Compound	System	Theory	Remark	Gain ΔNs in sphere-integrated s-state occupation, referenced to the same atom in the defect-free system
amorphous Ga-Zn oxide (Ga:Zn = 2:1)	Ga atom (with a share of the trapped electrons; neighbours O at 1.89, 1.91 and 1.95 Å; nearest metal Ga at 2.47 Å; 4.14 Å from the defect) at interstitial H (charge -1; as a hydroxyl; nearest metals Ga at 2.5 Å, Ga at 2.7 Å, Ga at 3.1 Å, Ga at 3.3 Å and Ga at 3.3 Å)	DFT (r2SCAN)	a learned potential made the glass; metals trap two of the electrons; includes a lasting rearrangement of the glass	0.10